Simulation summary

DFT (r2SCAN) gives InGaZnO4 (R3m) with Pb on 25% of the Ga sites (3.1×10²¹ cm⁻³) (crystal with Ga and Zn in separate layers, periodic array of neutral dopants, at the undoped r2SCAN lattice) (remark: not checked against measurements) a mean linear lattice strain if the cell were freed of 1.632 %, a lattice strain along c if the cell were freed of 1.008 %, a lattice strain perpendicular to c if the cell were freed of 1.944 %, a linear lattice strain per dopant density of 5.32 Å³ and a calculated change in the band gap from the dopants' lattice strain alone of -0.173 eV.